First-principles data

tetragonal OsAl2 (I4/mmm, #139), (001) biaxial strain, ε = +0.8% by DFT-PBE => lattice constant a 3.209 Å, lattice constant c 8.291 Å, density 9.497 g/cm³, mean distance to the nearest neighbour 2.638 Å, shortest distance from Os to its first shell of neighbours 2.638 Å, longest distance from Os to its first shell of neighbours 3.209 Å; vs observed: unstrained OsAl2 (MoSi2 type, I4/mmm): a = 3.162, c = 8.302 Å
rhombohedral InGaS3 (R3c, #161) by DFT-PBE => lattice constant a 6.444 Å, lattice constant c 17.30 Å, density 4.496 g/cm³, mean distance to the nearest neighbour 2.455 Å